First-principles data

tetragonal Co1 Pd4 Sc5 [P4/mmm] was studied in r²SCAN (remark: metallic, and in good metals electrons carry most of the heat), where its ratio of bulk to shear moduli (K/G) equals 2.57, its v<sub>l</sub> equals 5.12 km/s, its shear sound velocity equals 2.59 km/s, its Debye sound velocity v<sub>D</sub> equals 2.90 km/s, its Debye temperature θ<sub>D</sub> equals 333 K and its glass limit of κ<sub>lat</sub> equals 0.85 W/(m K).

Within r²SCAN, monoclinic B8 O1 [Cm] is found to have a ratio of bulk to shear moduli (K/G) of 1.08, a v<sub>l</sub> of 13.7 km/s, a shear sound velocity of 8.82 km/s, a Debye sound velocity v<sub>D</sub> of 9.69 km/s, a Debye temperature θ<sub>D</sub> of 1482 K and a glass limit of κ<sub>lat</sub> of 4.6 W/(m K).

CuBF4 [P21/c] was studied in r²SCAN, where its ratio of bulk to shear moduli (K/G) equals 1.76, its v<sub>l</sub> equals 2.98 km/s, its shear sound velocity equals 1.69 km/s, its Debye sound velocity v<sub>D</sub> equals 1.88 km/s, its Debye temperature θ<sub>D</sub> equals 246 K and its glass limit of κ<sub>lat</sub> equals 0.68 W/(m K).

Within r²SCAN, monoclinic Co3 Ni2 Ta2 [C2/m] (remark: metallic, and in good metals electrons carry most of the heat) is found to have a ratio of bulk to shear moduli (K/G) of 2.14, a v<sub>l</sub> of 4.93 km/s, a shear sound velocity of 2.64 km/s, a Debye sound velocity v<sub>D</sub> of 2.95 km/s, a Debye temperature θ<sub>D</sub> of 379 K and a glass limit of κ<sub>lat</sub> of 1.1 W/(m K).

Within r²SCAN, tetragonal Ga1 Zn1 Zr4 [P4/mcc] (remark: metallic, and in good metals electrons carry most of the heat) is found to have a ratio of bulk to shear moduli (K/G) of 3.13, a v<sub>l</sub> of 4.71 km/s, a shear sound velocity of 2.23 km/s, a Debye sound velocity v<sub>D</sub> of 2.51 km/s, a Debye temperature θ<sub>D</sub> of 274 K and a glass limit of κ<sub>lat</sub> of 0.69 W/(m K).

Within r²SCAN, monoclinic Au1 Cu1 Si2 [P2/m] (remark: metallic, and in good metals electrons carry most of the heat) is found to have a ratio of bulk to shear moduli (K/G) of 2.27, a v<sub>l</sub> of 4.54 km/s, a shear sound velocity of 2.39 km/s, a Debye sound velocity v<sub>D</sub> of 2.67 km/s, a Debye temperature θ<sub>D</sub> of 308 K and a glass limit of κ<sub>lat</sub> of 0.78 W/(m K).

tetragonal Cu1 Ir3 La2 Si4 [P-4m2] was studied in r²SCAN (remark: metallic, and in good metals electrons carry most of the heat), where its ratio of bulk to shear moduli (K/G) equals 3.38, its v<sub>l</sub> equals 4.76 km/s, its shear sound velocity equals 2.19 km/s, its Debye sound velocity v<sub>D</sub> equals 2.47 km/s, its Debye temperature θ<sub>D</sub> equals 282 K and its glass limit of κ<sub>lat</sub> equals 0.75 W/(m K).

Within r²SCAN, Mg5CrRh6 [Immm] (remark: metallic, and in good metals electrons carry most of the heat) is found to have a ratio of bulk to shear moduli (K/G) of 1.91, a v<sub>l</sub> of 5.56 km/s, a shear sound velocity of 3.09 km/s, a Debye sound velocity v<sub>D</sub> of 3.44 km/s, a Debye temperature θ<sub>D</sub> of 420 K and a glass limit of κ<sub>lat</sub> of 1.1 W/(m K).

Within r2SCAN+rVV10, Ba2Cd3Bi4 [Cmce] (remark: metallic, and in good metals electrons carry most of the heat) is found to have a ratio of bulk to shear moduli (K/G) of 2.15, a v<sub>l</sub> of 2.81 km/s, a shear sound velocity of 1.51 km/s, a Debye sound velocity v<sub>D</sub> of 1.68 km/s, a Debye temperature θ<sub>D</sub> of 159 K and a glass limit of κ<sub>lat</sub> of 0.33 W/(m K).

tetragonal Ga2 Mg1 Ru1 Sr1 [P4/mmm] was studied in r²SCAN (remark: metallic, and in good metals electrons carry most of the heat), where its ratio of bulk to shear moduli (K/G) equals 2.52, its v<sub>l</sub> equals 4.60 km/s, its shear sound velocity equals 2.34 km/s, its Debye sound velocity v<sub>D</sub> equals 2.63 km/s, its Debye temperature θ<sub>D</sub> equals 276 K and its glass limit of κ<sub>lat</sub> equals 0.64 W/(m K).

Within r²SCAN, tetragonal Cu4 La1 Si3 [P4/mmm] (remark: metallic, and in good metals electrons carry most of the heat) is found to have a ratio of bulk to shear moduli (K/G) of 1.98, a v<sub>l</sub> of 5.59 km/s, a shear sound velocity of 3.07 km/s, a Debye sound velocity v<sub>D</sub> of 3.42 km/s, a Debye temperature θ<sub>D</sub> of 406 K and a glass limit of κ<sub>lat</sub> of 1.0 W/(m K).

hexagonal Mn1 S6 V3 [P6<sub>3</sub>22] was studied in r²SCAN, where its ratio of bulk to shear moduli (K/G) equals 1.19, its v<sub>l</sub> equals 5.71 km/s, its shear sound velocity equals 3.59 km/s, its Debye sound velocity v<sub>D</sub> equals 3.95 km/s, its Debye temperature θ<sub>D</sub> equals 458 K and its glass limit of κ<sub>lat</sub> equals 1.1 W/(m K).